Computed values

Compound, Symmetry, Case, Method, Volume [Å³/atom]
VPd, Pmma, uniaxially strained by +1.5% along [100], rev-vdW-DF2, 14.1